First-principles data

Q: What does LAK on r²SCAN geometries give for an O atom (bonded to 1 In, 1 Ga and 1 Zn; 2.59 Å from the defect) at interstitial H (charge -1; as H on metal; nearest metals In at 1.9 Å, In at 2.1 Å, Ga at 3.1 Å, Ga at 3.1 Å and Zn at 3.4 Å) in amorphous InGaZnO4 of low density (5.24 g/cm³) (remark: such values missed their lab check; a learned potential made the glass; usually not the lowest form at this charge)?
A: The C_Q(¹⁷O) is 4.95 MHz.